Computed values

compound & system & functional & remark & log10 of net reaction events per site per second at 150 °C, disregarding competing reactions & log10 of net reaction events per site per second at 250 °C, disregarding competing reactions & log10 of net reaction events per site per second at 350 °C, disregarding competing reactions \\
\hline
a-SiO$_2$ (4.1 OH/nm²) & reaction [C2H3O2]* + CoCp2 → C5H5* + [C2H3O2]Co(C5H5) (CoCp2 = bis(cyclopentadienyl)cobalt) at a full inhibitor layer of acetic acid (bound by AcOH + OH* → C2H3O2* + H2O; 3.4 per nm²), less one molecule per cell,, at a gas pressure of 10 Pa, in a 1.45 nm² simulation cell & transition-state theory on rev-vdW-DF2//r2SCAN+rVV10 & not checked against measurements; a higher saddle may lie on the way; from a constrained structure, not a true saddle; one patch of a glass that a learned potential made; the slab has a lower form; with estimated vibrations & -19.7 & -16.1 & -13.7 \\